{"formula": "orthorhombic Al3Ag", "sg": "Pmmn", "xc": "MACE-MPA-0 (machine-learned potential)", "V/N [Å³ per atom]": 16.6}